{"compound": "Ta(CH3)3Cl2* → Ta(CH3)2Cl2* + CH3* on Cl-precovered, Si-terminated TaSi2(10-12) (7.9 Cl/nm²)", "system": "1.53 nm² cell", "method": "harmonic transition-state theory on r²SCAN+rVV10//rev-vdW-DF2", "remark": "the same calculation in rev-vdW-DF2 missed its lab check on clean surfaces' barriers; the surface itself rearranges; counts from the reactant's rearranged layer; the top may be too high, as its layer is in a higher form than the reactant's; may include a further rebuilding of the surface; DFT didn't follow the whole path; may be too fast, as any rise to the separated fragments isn't counted", "log10 of the reactive sticking coefficient at 300 °C, neglecting site blocking by the layer": -11.7}
{"compound": "MoOF4(ads) → MoF4(ads) + O(ads) on Mo(110) at a C2H5 precoverage of 3.6 nm⁻²", "system": "1.12 nm² cell", "method": "harmonic transition-state theory on r²SCAN+rVV10//rev-vdW-DF2", "remark": "the same calculation in rev-vdW-DF2 missed its lab check on clean surfaces' barriers; may be too fast, as any rise to the separated fragments isn't counted", "log10 of the reactive sticking coefficient at 300 °C, neglecting site blocking by the layer": 0.0}
{"compound": "dissociation of adsorbed RuCl2(CO)3 to adsorbed RuCl2(CO)2 and CO on the Ru(0001) surface with CH3 preadsorbed at a coverage of 3.9 nm⁻²", "system": "1.02 nm² cell", "method": "harmonic transition-state theory on r²SCAN+rVV10//rev-vdW-DF2", "remark": "the same calculation in rev-vdW-DF2 missed its lab check on clean surfaces' barriers; may be too fast, as any rise to the separated fragments isn't counted", "log10 of the reactive sticking coefficient at 300 °C, neglecting site blocking by the layer": 0.0}
{"compound": "reaction Ti(CH3CH(CH3)O)4* → Ti(CH3CH(CH3)O)3* + CH3CH(CH3)O* on Si-terminated C54-TiSi2(111) precovered with 7.7 CH3 per nm²", "system": "1.82 nm² cell", "method": "harmonic transition-state theory on rev-vdW-DF2", "remark": "this method missed its lab check on clean surfaces' barriers; the surface itself rearranges; the layer rearranges into a higher form than its reference, and a lower one may exist; a lower path, on which other bonds change too, may exist; may be too fast, as any rise to the separated fragments isn't counted", "log10 of the reactive sticking coefficient at 300 °C, neglecting site blocking by the layer": -28.0}